DFT results

In2TeS (Fmmm), +3% biaxial strain in (010), no Poisson relaxation / PBEsol / ΔE vs. the undeformed cell 9.937 meV per atom / mean in-plane stress (negative in compression) 1.862 GPa
NbP (I41md), (110) in-plane biaxial strain of +1.5% / AM05 / ΔE vs. the undeformed cell 9.478 meV per atom / mean in-plane stress (negative in compression) 6.496 GPa